r2SCAN shifted to the HSE06 gap run on CsN3O4 in Pca21 finished: n_∞ = 1.67, clamped-ion dielectric permittivity ε(∞) = 2.78, n at 589 nm = 1.71, long-wavelength birefringence = 0.093, Δn at 589 nm = 0.113, ν_d = 24
r2SCAN+U shifted to the HSE06 gap run on MnAuO3 in P21/m finished: n_∞ = 2.35, clamped-ion dielectric permittivity ε(∞) = 5.52, n at 589 nm = 2.47, long-wavelength birefringence = 0.373, Δn at 589 nm = 0.422, ν_d = 13
r2SCAN shifted to the HSE06 gap run on Li3TaO4 in P2/c finished: n_∞ = 1.91, clamped-ion dielectric permittivity ε(∞) = 3.64, n at 589 nm = 1.94, long-wavelength birefringence = 0.019, Δn at 589 nm = 0.020, ν_d = 43
r2SCAN+rVV10 shifted to the HSE06 gap run on Cs3 Pu1 S6 Sc2 in C2/m finished: n_∞ = 2.23, clamped-ion dielectric permittivity ε(∞) = 4.96, n at 589 nm = 2.36, long-wavelength birefringence = 0.127, Δn at 589 nm = 0.192, direct absorption onset at α = 1 μm⁻¹ = 2.48 eV
r2SCAN shifted to the HSE06 gap run on Cr2 Li3 Pu1 Se6 in C2/m finished: n_∞ = 2.83, clamped-ion dielectric permittivity ε(∞) = 8.02, n at 589 nm = 3.02, long-wavelength birefringence = 0.329, Δn at 589 nm = 0.489, direct absorption onset at α = 1 μm⁻¹ = 1.57 eV
r2SCAN shifted to the HSE06 gap + SOC run on F6 Fr1 Li1 Sn1 in P312 finished: n_∞ = 1.43, clamped-ion dielectric permittivity ε(∞) = 2.04, n at 589 nm = 1.44, long-wavelength birefringence = 0.004, Δn at 589 nm = 0.004, ν_d = 79
r2SCAN+rVV10 shifted to the HSE06 gap run on Be1 Hg2 Te3 in Cmc2_1 finished: n_∞ = 3.10, clamped-ion dielectric permittivity ε(∞) = 9.59, n at 589 nm = 3.65, long-wavelength birefringence = 0.075, Δn at 589 nm = 0.176, direct absorption onset at α = 1 μm⁻¹ = 1.33 eV
r2SCAN+rVV10 shifted to the HSE06 gap run on Br4 Cl2 Pa1 Rb2 in C2/m finished: n_∞ = 1.72, clamped-ion dielectric permittivity ε(∞) = 2.96, n at 589 nm = 1.75, long-wavelength birefringence = 0.032, Δn at 589 nm = 0.036, ν_d = 42
r2SCAN shifted to the HSE06 gap run on F8 Li1 Rb3 Zn2 in P-3m1 finished: n_∞ = 1.44, clamped-ion dielectric permittivity ε(∞) = 2.06, n at 589 nm = 1.44, long-wavelength birefringence = 0.015, Δn at 589 nm = 0.016, ν_d = 93
r2SCAN+rVV10 shifted to the HSE06 gap run on C12H16N6O10 in P-1 finished: n_∞ = 1.74, clamped-ion dielectric permittivity ε(∞) = 3.03, n at 589 nm = 1.77, long-wavelength birefringence = 0.371, Δn at 589 nm = 0.403, ν_d = 30
r2SCAN+rVV10 shifted to the HSE06 gap run on C15H7FO2 in P-1 finished: n_∞ = 1.98, clamped-ion dielectric permittivity ε(∞) = 3.93, n at 589 nm = 2.13, long-wavelength birefringence = 0.723, Δn at 589 nm = 0.906, ν_d = 7.0
r2SCAN+U+rVV10 shifted to the HSE06 gap run on Cl6 K1 Ti2 in C2/m finished: n_∞ = 2.12, clamped-ion dielectric permittivity ε(∞) = 4.48, n at 589 nm = 1.61, long-wavelength birefringence = 0.920, Δn at 589 nm = 0.636, direct absorption onset at α = 1 μm⁻¹ = 0.98 eV
r2SCAN shifted to the HSE06 gap run on Ag6 As1 S6 Sb1 in R3 finished: n_∞ = 2.72, clamped-ion dielectric permittivity ε(∞) = 7.41, n at 589 nm = 3.02, long-wavelength birefringence = 0.153, Δn at 589 nm = 0.216, direct absorption onset at α = 1 μm⁻¹ = 2.51 eV
r2SCAN shifted to the HSE06 gap + SOC run on Cl1 O3 Rb1 U1 in P2_1/m finished: n_∞ = 1.81, clamped-ion dielectric permittivity ε(∞) = 3.29, n at 589 nm = 1.86, long-wavelength birefringence = 0.090, Δn at 589 nm = 0.111, ν_d = 21
r2SCAN+rVV10 shifted to the HSE06 gap run on Li2TeCl6 in P-31m finished: n_∞ = 2.12, clamped-ion dielectric permittivity ε(∞) = 4.49, n at 589 nm = 2.24, long-wavelength birefringence = 0.064, Δn at 589 nm = 0.066, ν_d = 11
r2SCAN shifted to the HSE06 gap run on zinc tellurite in P2_1/c finished: n_∞ = 2.02, clamped-ion dielectric permittivity ε(∞) = 4.06, n at 589 nm = 2.07, long-wavelength birefringence = 0.118, Δn at 589 nm = 0.128, ν_d = 24
r2SCAN shifted to the HSE06 gap run on lithium superoxide in Pbca finished: n_∞ = 2.12, clamped-ion dielectric permittivity ε(∞) = 4.51, n at 589 nm = 2.67, long-wavelength birefringence = 1.016, Δn at 589 nm = 1.897, direct absorption onset at α = 1 μm⁻¹ = 1.98 eV
r2SCAN shifted to the HSE06 gap run on RbTlSO4 in Cmcm finished: n_∞ = 1.71, clamped-ion dielectric permittivity ε(∞) = 2.93, n at 589 nm = 1.74, long-wavelength birefringence = 0.015, Δn at 589 nm = 0.019, ν_d = 37
r2SCAN shifted to the HSE06 gap run on Li2CaGeSe4 in I-42m finished: n_∞ = 2.38, clamped-ion dielectric permittivity ε(∞) = 5.67, n at 589 nm = 2.53, long-wavelength birefringence = 0.046, Δn at 589 nm = 0.060, direct absorption onset at α = 1 μm⁻¹ = 3.23 eV
r2SCAN shifted to the HSE06 gap run on Se5 Tb2 Zr1 in Pnma finished: n_∞ = 3.04, clamped-ion dielectric permittivity ε(∞) = 9.23, n at 589 nm = 3.51, long-wavelength birefringence = 0.073, Δn at 589 nm = 0.195, direct absorption onset at α = 1 μm⁻¹ = 1.97 eV
r2SCAN+rVV10 shifted to the HSE06 gap run on Rb2Np2ZrS6 in C2/m finished: n_∞ = 2.61, clamped-ion dielectric permittivity ε(∞) = 6.79, n at 589 nm = 2.41, long-wavelength birefringence = 0.709, Δn at 589 nm = 0.591, direct absorption onset at α = 1 μm⁻¹ = 1.44 eV
r2SCAN+rVV10 shifted to the HSE06 gap run on Br6 Pa1 Zn1 in C2/m finished: n_∞ = 1.93, clamped-ion dielectric permittivity ε(∞) = 3.74, n at 589 nm = 1.98, long-wavelength birefringence = 0.074, Δn at 589 nm = 0.085, direct absorption onset at α = 1 μm⁻¹ = 4.40 eV
r2SCAN shifted to the HSE06 gap run on Na2NiSeS in Cmc21 finished: n_∞ = 2.36, clamped-ion dielectric permittivity ε(∞) = 5.58, n at 589 nm = 2.58, long-wavelength birefringence = 0.515, Δn at 589 nm = 0.682, direct absorption onset at α = 1 μm⁻¹ = 2.68 eV
r2SCAN shifted to the HSE06 gap run on Bi2 O4 Zn1 in P4_2/mbc finished: n_∞ = 2.18, clamped-ion dielectric permittivity ε(∞) = 4.75, n at 589 nm = 2.26, long-wavelength birefringence = 0.018, Δn at 589 nm = 0.023, ν_d = 19